crystal; space group; system; method; remark; result
cubic PTO; -; started as Pm-3m; PBEsol; -; ΔE relative to I4/m 3.00 meV per atom
BaCaZr2O6; P4/mmm; -; rigid-ion Morse (force field); -; average volume per atom 14 Å³/atom
InBNP; P3m1; -; rev-vdW-DF2; -; E_f 0.0 eV atom⁻¹
SrVAs2; I4/mmm; -; optB88-vdW; doubtful; DOS within ~0.2 eV of EF 0.636 states/eV per atom
Sn₅C₄Ge; R3m; -; SCAN; -; DOS within ~0.2 eV of EF 0.292 states/eV per atom
GaInSc₂Cd₂O₈; C2/m; -2% biaxial strain in the (010) plane; WC; -; electron effective mass 0.25 m0
Cu6AlSn; Pmm2; -1.5% uniaxial strain along [001]; PBEsol; -; average volume per atom 13 Å³/atom
K4AgAuBi2; C2/m; +1% biaxial strain in the (100) plane, other dimensions held; HSE06@PBE; -; theoretical energy gap 1.4 eV
TaIr₂Ag intermetallic; Fm3̄m; -; PBE; without LO-TO splitting; ω_max(Γ) 189 cm-1
AlGaAsSb; P3m1; -; HSE06@PBE; -; theoretical smallest direct gap 0.868 eV
Zn₃MgSSe₃; Pm; -; LDA; -; hole effective mass mh* harmonically averaged over directions 0.302 m0
GaAlN2; R3m; at 0.5 GPa; MACE-MPA-0 (machine-learned potential); -; average volume per atom 11 Å³/atom